Simulation summary

With r2SCAN meta-GGA, we obtain for monoclinic Ba₂MgZnGe₂ (C2/m) a ΔEf of -0.56 eV/atom.

Calculations on tetragonal YHfSb (P4/nmm) with PET-OMat-S (machine-learned potential) yield a ΔEf of -0.73 eV/atom.

With DFT (PBEsol), we obtain for tetragonal Zr₈MoWGe₆ (I-42m) a ΔEf of -0.76 eV/atom.

Calculations on orthorhombic AlGa₃N₂PSb (Imm2) with DFT (PBEsol) yield a ΔEf of -0.15 eV/atom.

Calculations on monoclinic Ag₂SnTe₃ (Cc) with DFT-LDA (remark: doubtful: it includes the strain energy of another functional's geometry) yield a ΔEf of -0.01 eV/atom.

Calculations on ordered inverse spinel Zn₂TiO₄ with MACE-MPA-0 (machine-learned potential) yield a ΔEf of -2.25 eV/atom. Experimentally, it has a formation enthalpy of -1649.8 kJ/mol (tetragonal, 298 K).

With DFT (PBEsol), we obtain for monoclinic K₂MgZrSe₄ (P2/m) a ΔEf of -1.32 eV/atom.

Calculations on rhombohedral In₂S₂Se (R-3m) with r2SCAN+D3(BJ) yield a ΔEf of -0.76 eV/atom.

With PET-OMat-S (machine-learned potential), we obtain for monoclinic Ti₂WCo₃AlGe₂ (Pm) a ΔEf of -0.32 eV/atom.

Calculations on monoclinic PdPt₃Si₄ (Pm) with MACE-MPA-0 (machine-learned potential) yield a ΔEf of -0.66 eV/atom.

With DFT (PBEsol), we obtain for orthorhombic NiTi₂O₅ (Cmcm) a ΔEf of -2.48 eV/atom.

Calculations on KRuO3 (R-3m) with SevenNet-l3i5 (machine-learned potential) yield a ΔEf of -1.15 eV/atom.

With SevenNet-l3i5 (machine-learned potential), we obtain for V3CrRu4 (Im-3m) a ΔEf of -0.19 eV/atom.

With r2SCAN meta-GGA, we obtain for CoTi2Ge2 (P4/mbm) a ΔEf of -0.52 eV/atom.

Calculations on Co4P4Te3Se (Pc) with r2SCAN meta-GGA yield a ΔEf of -0.33 eV/atom.

Calculations on Nd2CN2O2 (P-3m1) with DFT (PBEsol) yield a ΔEf of -2.07 eV/atom.